Simulation summary

With HSE, we obtain for Ac<sub>3</sub>ScTe<sub>6</sub> (R-3c, No. 167) a computed direct band gap of 1.51 eV.
With HSE, we obtain for KGeON (Pca2<sub>1</sub>, No. 29) a computed direct band gap of 4.47 eV.